{"formula": "Cu2SiTe3", "sg": "Fdd2", "case": "Ge(Si) center, site fraction 1/4", "xc": "sX-LDA", "computed largest energy gap near the Fermi level [eV]": 0.359, "computed energy gap between occupied and unoccupied states [eV]": 0.359}
{"formula": "NiPt2Y3", "sg": "P2_1/m", "case": "Sc(Y) center (next to 1 Ni and 6 Pt), site fraction 1/12", "xc": "HSE", "ΔE_sub [eV]": 0.15}